Computed values

Ba2TiSnO6 (Pmm2), H substituting for O (site 2 of 5), 16.7% H by DFT-PBEsol => calculated widest gap near the Fermi level 1.344 eV, calculated gap between filled and empty levels 0.000 eV